DFT results

1. B at the Σ7 (21-30)[0001] symmetric tilt grain boundary in hcp Ru, interstitial, 1.64 solute atoms per nm²: r²SCAN smallest distance between an boron atom and any ruthenium atom 2.02 angstrom, Bader charge of the B solute -0.11 e, change in grain boundary normal expansion with respect to the clean boundary 0.08 angstrom
2. RuAl (Pm-3m), B trapped at a vacancy of Al, B next to 8 Ru and 6 Al: r²SCAN closest B-Ru contact 2.43 angstrom, closest B-Al contact 3.06 angstrom, B offset from the closest perfect-lattice Al position (a vacancy) 0.00 angstrom